Simulation summary

Crystal, Space group, Case, Method, Remark, Energy of formation [eV]
wurtzite GaN, P63mc, "neutral interstitial nitrogen, supercell size: 36 atoms, chemical potential limit: N-rich", SevenNet-l3i5 (machine-learned potential), -, 3.51
Li2Pd4ZnSn, R-3m, "neutral Sn-on-Zn antisite, 32-atom cell, from the pure elements", SevenNet-0 (machine-learned potential), -, -0.35
GeSi8C3, P3m1, "neutral Si vacancy (site 8 of 8), 36-atom cell, from the pure elements", DFT (PBEsol), doubtful, -0.23
Tl3SbS3, R3m, "neutral Sb-on-S antisite, 28-atom cell, from the pure elements", r2SCAN meta-GGA, doubtful: it includes the strain energy of another functional's geometry, 2.10
La3LuO6, Cm, "neutral vacancy on the oxygen sublattice (site 5 of 6), relative to the pure elements, supercell of 30 atoms", SevenNet-0 (machine-learned potential), -, 6.27
AlBN2, P-4m2, "neutral Al vacancy, 64-atom cell, from the pure elements", PBEsol+D3, doubtful: it includes the strain energy of another functional's geometry, 7.13
In3As2Sb, P3m1, "neutral As-on-Sb antisite, 24-atom cell, from the pure elements", DFT (PBEsol), doubtful, -0.32
MgO, Fm-3m, "neutral Mg vacancy, 32-atom cell, O-rich", DFT-LDA, doubtful: it includes the strain energy of another functional's geometry, 3.12
kyanite (Al2SiO5), -, "neutral vacancy on the silicon sublattice (site 1 of 2), relative to the pure elements, supercell of 32 atoms", DFT (PBEsol), -, 15.21
TiSiO4, P2, "neutral vacancy on the titanium sublattice (site 2 of 3), relative to the pure elements, supercell of 36 atoms", SevenNet-0 (machine-learned potential), -, 14.55
NaV3O8, P21/m, "neutral interstitial oxygen, relative to the pure elements, supercell of 48 atoms", r2SCAN meta-GGA, doubtful: it includes the strain energy of another functional's geometry, 1.00
ordered Ge0.5Si2.5N4, Pm, "neutral interstitial silicon, relative to the pure elements, supercell of 28 atoms", PET-OMat-S (machine-learned potential), -, 3.01
ordered SnS1.75Se0.25, R3m, "neutral vacancy on the sulfur sublattice (site 3 of 3), relative to the pure elements, supercell of 24 atoms", rSCAN, doubtful: it includes the strain energy of another functional's geometry, 1.83
BaSrCl4, P4/mmm, "neutral Ba vacancy, 24-atom cell, from the pure elements", DFT (PBEsol), -, 10.27
rock-salt YBi, Fm-3m, "neutral Bi vacancy, 32-atom cell, Y-rich", PW91, doubtful: it includes the strain energy of another functional's geometry, 0.87
SnPtS4, P2/m, "neutral S vacancy (next to 2 Pt and 1 Sn), under -2.25% of biaxial strain in the (001) plane ({10-10} on the underlying hexagonal axes), 24-atom cell, from the pure elements", rev-vdW-DF2, -, 2.04